Relaxed structures from a DFT study of the gas-phase insertion Ta(CH3)3Cl2 + SiHCl → Ta(SiHClCH3)(CH3)2Cl2

They can include metastable forms and fragments. Learned potentials proposed many of the starting structures.

A free molecule (3 C, 3 Cl, 10 H, 1 Si and 1 Ta atoms, singlet), relaxed in ωB97X-D3(BJ):
18
pbc="F F F"
Ta 0.073 0.387 0.692
C -1.064 -0.33 2.35
H -1.209 0.552 3.006
H -2.051 -0.715 2.053
H -0.534 -1.11 2.917
C 0.542 2.46 0.866
H -0.361 3.089 0.901
H 1.119 2.738 -0.038
H 1.169 2.668 1.747
C -0.043 -1.241 -2.933
H 0.44 -0.497 -3.589
H -1.116 -1.009 -2.881
H 0.091 -2.234 -3.388
Si 0.739 -1.185 -1.245
H 2.118 -1.73 -1.328
Cl -0.331 -2.477 0.048
Cl -1.734 0.852 -0.679
Cl 2.151 -0.219 1.499
